Computed values

formula & symmetry & case & method & remark & result \\
\hline
tetragonal Mg₄CuZn & I422 & - & DFT-PBEsol & - & V/N 18 Å³/atom \\
cubic VIr₃ & Pm3̄m & uniaxial strain ∥ [001]: +3% & DFT (r2SCAN) & without LO-TO splitting & highest phonon wavenumber at q = 0 (without LO–TO splitting) 184 1/cm \\
cubic MgTiIrTl & F4̄3m & - & DFT (LDA) & - & V/N 16 Å³/atom \\
ZrTiAs2 & P63mc & - & DFT-PBEsol & - & V/N 18 Å³/atom \\
orthorhombic PbSnSeTe & Pmm2 & - & PET-OMat-S (machine-learned potential) & - & V/N 32 Å³/atom \\
monoclinic BAl₂N₃ & Cc & (100)-plane biaxial strain: +1% & DFT (r2SCAN) & - & cell parameter a 5.021 Å; lattice parameter b 8.896 Å; lattice constant c 5.056 Å; density 3.311 g/cm³; average nearest-neighbor distance 1.694 Å; shortest N–X distance (X in the first shell) 1.591 Å \\
B1 zirconium mononitride & - & uniaxial strain ∥ [001]: -2.4% & DFT-PBEsol & - & resistivity–mean free path product in the basal plane 6.608 10⁻¹⁶ Ω m²; ρλ figure of merit for c-axis transport 6.379 10⁻¹⁶ Ω m²; strain energy Es 13.23 meV per atom; σ_uniaxial (tensile > 0) -15.40 GPa \\
CoNiCd2 & P4/mmm & - & DFT-PBEsol & without LO-TO splitting & highest phonon wavenumber at q = 0 (without LO–TO splitting) 233 1/cm \\